InI (space group Cmcm), on the r2SCAN+rVV10 structure
functional: DD-RSH-CAM with spin-orbit coupling
calculated band-gap energy: 1.4 eV